Simulation summary

Crystal & Symmetry & Functional & Remark & Bulk modulus [GPa] \\
\hline
monoclinic Cd3Zn4SSe6 & Cm & Stillinger-Weber (force field) & - & 64 \\
Co5PbGe & P4/mmm & GGA-PBEsol & - & 178 \\
Mn6Cu2In & Immm & GGA-PBEsol & not the ground state; doubtful & 214 \\
LaNiGe & P63/mmc & PET-OMat-S (machine-learned potential) & - & 83 \\